1. amorphous SiO2 surface with an OH density of 4.1 nm⁻², tetrakis(dimethylamido)hafnium adsorbed on a full inhibitor layer of acetic acid (bound by AcOH + OH* → C2H3O2* + H2O; 3.4 per nm²), less one molecule per cell,, 10 Pa gas pressure, 1.45 nm² cell: transition-state theory on ωB97M-V//r2SCAN+rVV10 (remark: not checked against measurements; one patch of a glass that a learned potential made; the slab has a lower form; with estimated vibrations) lg θeq for molecular adsorption at 250 °C, with no reactions considered -8.9